Q: What does RPBE on r2SCAN geometries give for Cr migration by the vacancy mechanism in RhAl [Pm-3m] (on Rh's site, paired with a vacancy of Rh) (remark: the same calculation in r2SCAN missed its lab check; an upper bound)?
A: The E$_{a}$ for diffusion at constant c$_{v}$ is 3.15 eV.

Q: What does RPBE on r2SCAN geometries give for Os diffusing by the vacancy mechanism in hafnium mononitride (HfN) [No. 225] (N-site substitutional–vacancy pair, vacancy also on the N site) (remark: the same calculation in r2SCAN missed its lab check)?
A: The E$_{a}$ for diffusion at constant c$_{v}$ is 2.83 eV.

Task: estimate the RPBE on r2SCAN geometries result for Rh diffusing by the vacancy mechanism in molybdenum monocarbide (MoC) [No. 187] (Mo-site substitutional–vacancy pair, vacancy also on the Mo site) (remark: the same calculation in r2SCAN missed its lab check).
Answer: E$_{a}$ for diffusion at constant c$_{v}$ 2.69 eV

Task: estimate the optB86b-vdW on r2SCAN geometries result for Mn diffusing by the vacancy mechanism in palladium silicide (Pd$_{2}$Si) [No. 189] (Pd-site substitutional–vacancy pair, vacancy also on the Pd site) (remark: the same calculation in r2SCAN missed its lab check).
Answer: E$_{a}$ for diffusion at constant c$_{v}$ 1.15 eV

Task: estimate the RPBE on r2SCAN geometries result for Ga diffusing by the vacancy mechanism in AlTi$_{2}$N [No. 194] (Al-site substitutional–vacancy pair, vacancy also on the Al site) (remark: the same calculation in r2SCAN missed its lab check).
Answer: E$_{a}$ for diffusion at constant c$_{v}$ 0.64 eV

Task: estimate the r2SCAN meta-GGA result for Mn migration by the vacancy mechanism in ZrB2 [P6/mmm] (on Zr's site, paired with a vacancy of Zr) (remark: this method missed its lab check; may not be converged with the cell's size).
Answer: E$_{a}$ for diffusion at constant c$_{v}$ 5.08 eV

Q: What does PBEsol on r2SCAN geometries give for Re diffusing by the vacancy mechanism in molybdenum mononitride (MoN) [No. 62] (on the Mo site, paired with a V_Mo, axes b < c < a) (remark: the same calculation in r2SCAN missed its lab check; the perfect host can distort, which makes this less sure)?
A: The E$_{a}$ for diffusion at constant c$_{v}$ is 2.88 eV.

Task: estimate the r2SCAN meta-GGA result for Sn diffusing by the vacancy mechanism in niobium diboride (NbB$_{2}$) [No. 191] (Nb-site substitutional–vacancy pair, vacancy also on the Nb site) (remark: this method missed its lab check; the ideal crystal is unstable in this method).
Answer: E$_{a}$ for diffusion at constant c$_{v}$ 4.39 eV

Task: estimate the r2SCAN meta-GGA result for Ca diffusing by the vacancy mechanism in hafnium monocarbide (HfC) [No. 225] (Hf-site substitutional–vacancy pair, vacancy also on the Hf site) (remark: this method missed its lab check; an upper bound; a lower path may be missing).
Answer: E$_{a}$ for diffusion at constant c$_{v}$ 3.60 eV

Task: estimate the r2SCAN meta-GGA result for Ga diffusing by the vacancy mechanism in Nb$_{4}$N$_{3}$ [No. 139] (Nb-site substitutional–vacancy pair, vacancy also on the Nb site) (remark: this method missed its lab check).
Answer: E$_{a}$ for diffusion at constant c$_{v}$ 3.30 eV

Task: estimate the RPBE on r2SCAN geometries result for Cd diffusing by the vacancy mechanism in tantalum hemicarbide (Ta$_{2}$C) [No. 164] (Ta-site substitutional–vacancy pair, vacancy also on the Ta site) (remark: the same calculation in r2SCAN missed its lab check).
Answer: E$_{a}$ for diffusion at constant c$_{v}$ 2.74 eV

Task: estimate the RPBE on r2SCAN geometries result for Ca diffusing by the vacancy mechanism in dititanium nitride (Ti$_{2}$N) [No. 136] (Ti-site substitutional–vacancy pair, vacancy also on the Ti site) (remark: the same calculation in r2SCAN missed its lab check).
Answer: E$_{a}$ for diffusion at constant c$_{v}$ 1.93 eV

Q: What does optB86b-vdW on r2SCAN geometries give for Be diffusing by the vacancy mechanism in purple gold (AuAl$_{2}$) [No. 225] (Al-site substitutional–vacancy pair, vacancy also on the Al site) (remark: the same calculation in r2SCAN missed its lab check)?
A: The E$_{a}$ for diffusion at constant c$_{v}$ is 1.13 eV.

Q: What does PBEsol on r2SCAN geometries give for Cd migration by the vacancy mechanism in TiSi2 [Cmcm] (on Si's site, paired with a vacancy of Si, axes a < c < b) (remark: the same calculation in r2SCAN missed its lab check)?
A: The E$_{a}$ for diffusion at constant c$_{v}$ is 0.64 eV.

Q: What does PBEsol on r2SCAN geometries give for Ca diffusing by the vacancy mechanism in tantalum disilicide (TaSi$_{2}$) [No. 180] (Si-site substitutional–vacancy pair, vacancy also on the Si site) (remark: the same calculation in r2SCAN missed its lab check)?
A: The E$_{a}$ for diffusion at constant c$_{v}$ is 0.63 eV.

Task: estimate the PBEsol on r2SCAN geometries result for Sb diffusing by the vacancy mechanism in nickel monosilicide (NiSi) [No. 62] (Si sublattice, paired with V_Si, lattice parameters b < a < c) (remark: the same calculation in r2SCAN missed its lab check; an upper bound).
Answer: E$_{a}$ for diffusion at constant c$_{v}$ 1.10 eV

Q: What does r2SCAN meta-GGA give for Au migration by the vacancy mechanism in IrSi [Pnma] (on Si's site, paired with a vacancy of Si, axes b < a < c) (remark: this method missed its lab check)?
A: The E$_{a}$ for diffusion at constant c$_{v}$ is 0.46 eV.

Task: estimate the optB86b-vdW on r2SCAN geometries result for Mo diffusing by the vacancy mechanism in ruthenium aluminide (RuAl) [No. 221] (Mo substituting for Ru together with an Ru vacancy as the initial state, whose lowest-energy solute-vacancy complex places Mo on an Al site) (remark: the same calculation in r2SCAN missed its lab check; an upper bound).
Answer: E$_{a}$ for diffusion at constant c$_{v}$ 2.12 eV

Task: estimate the optB86b-vdW on r2SCAN geometries result for Sn migration by the vacancy mechanism in TaC [Fm-3m] (on Ta's site, paired with a vacancy of Ta) (remark: the same calculation in r2SCAN missed its lab check).
Answer: E$_{a}$ for diffusion at constant c$_{v}$ 5.13 eV

Task: estimate the optB86b-vdW on r2SCAN geometries result for Zn diffusing by the vacancy mechanism in molybdenum phosphide (MoP) [No. 187] (P-site substitutional–vacancy pair, vacancy also on the P site) (remark: the same calculation in r2SCAN missed its lab check).
Answer: E$_{a}$ for diffusion at constant c$_{v}$ 1.94 eV

Task: estimate the optB86b-vdW on r2SCAN geometries result for W migration by the vacancy mechanism in NiSi2 [Fm-3m] (on Ni's site, paired with a vacancy of Ni) (remark: the same calculation in r2SCAN missed its lab check).
Answer: E$_{a}$ for diffusion at constant c$_{v}$ 2.96 eV

Task: estimate the optB86b-vdW on r2SCAN geometries result for Bi diffusing by the vacancy mechanism in Al$_{3}$Ru$_{2}$ [No. 139] (Al-site substitutional–vacancy pair, vacancy also on the Al site) (remark: the same calculation in r2SCAN missed its lab check; an upper bound).
Answer: E$_{a}$ for diffusion at constant c$_{v}$ 0.91 eV

Q: What does optB86b-vdW on r2SCAN geometries give for Al diffusing by the vacancy mechanism in zirconium disilicide (ZrSi$_{2}$) [No. 63] (Si-site substitution with a V_Si partner, c < a < b setting) (remark: the same calculation in r2SCAN missed its lab check)?
A: The E$_{a}$ for diffusion at constant c$_{v}$ is 1.20 eV.

Task: estimate the PBEsol on r2SCAN geometries result for Nb diffusing by the vacancy mechanism in vanadium aluminum carbide (V$_{2}$AlC) [No. 194] (Al-site substitutional–vacancy pair, vacancy also on the Al site) (remark: the same calculation in r2SCAN missed its lab check).
Answer: E$_{a}$ for diffusion at constant c$_{v}$ 1.06 eV